short-circuited WSi2(110)/wurtzite AlN(0001)/WSi2(110) capacitor, 8 cation planes thick, tetragonal WSi2 strained to fit the film, abrupt single-domain model, polarized from bottom to top, with one N moved from the film's outermost layer into the electrode at the bottom interface, one per 75 Å², neutral cell by r2SCAN+rVV10 (remark: not checked against measurements; an electrode reconstructed) => film-to-electrode N transfer energy ΔE 3.17 eV, Bader electron transfer ΔN (defect → bottom-electrode atoms) -0.90, defect-to-top-electrode electron transfer (Bader, electrode atoms only) 0.06, q_Bader of the moved N -1.89 e, distance of the displaced N past the first metallic plane of the electrode 0.91 Å